Computed values

HSE06 predicts that V_O+NH near the interface of amorphous Al2O3 on amorphous InGa3Zn2O8 (0.7 angstroms inside the Al2O3 (amorphous) from interface 1) (remark: one site in one model; a metastable level; the glass itself may hold the carrier; includes a wider rearrangement of the stack; this method missed its lab check) has a +2/+1 CTL referenced to the VBM of amorphous InGa3Zn2O8 of 2.43 eV and a +1/0 CTL referenced to the VBM of amorphous InGa3Zn2O8 of 0.40 eV.
r2SCAN gives a Ga vacancy decorated with 2 H near the a-HfO2/a-InGa3Zn2O8 heterointerface (3.0 angstroms inside the InGa3Zn2O8 (amorphous) from interface 1) (remark: one site in one model; a metastable level in HSE06; the glass itself may hold the carrier; includes a wider rearrangement of the stack; the same calculation in HSE06 missed its lab check) a 0/-1 CTL referenced to the VBM of amorphous InGa3Zn2O8 of 0.41 eV.